Simulation summary

compound  symmetry  system  theory  remark  isotropic ²⁹Si hyperfine coupling a [MHz]  axial ²⁹Si hyperfine coupling b (A∥ = a + 2b) [MHz]
diamond cubic Si  Fd-3m  Os interstitial, charge -1, spin 1/2, about D2d symmetry, nucleus: Si with 4 Si at 2.35 to 2.36 Å, 4.48 Å from the atom with the most spin, mean of 4 alike  PBEsol on HSE06 geometries  the isotropic part lacks core polarization  1.44  -0.06